Simulation summary

According to TM, trigonal TaSi2C3 (No. 156) has a volume of 11.5 Å³ per atom.
According to PET-OMAD-S (machine-learned potential), orthorhombic intermetallic TaMoIr2 (No. 65) has a volume of 15.0 Å³ per atom.
According to PET-MAD-S 1.6 (machine-learned potential), orthorhombic hafnium tantalum titanium nitride Hf2TaTiN2 (No. 38) has a volume of 14.0 Å³ per atom.
According to PBEsol, orthorhombic intermetallic Y2PdSn (No. 38) has a volume of 24.3 Å³ per atom.
According to PBEsol, rhombohedral scandium zinc aluminum oxide ScZnAlO4 (No. 160) has a volume of 10.8 Å³ per atom.
At the r²SCAN level, trigonal intermetallic Ru3Cu2Ag (No. 156) shows a volume of 13.7 Å³ per atom.
At the rVV10 level, B4PN3 (Imm2) shows a volume of 11.1 Å³ per atom.
At the LDA level, Mo2Ge (P4/nmm) shows a volume of 15.0 Å³ per atom.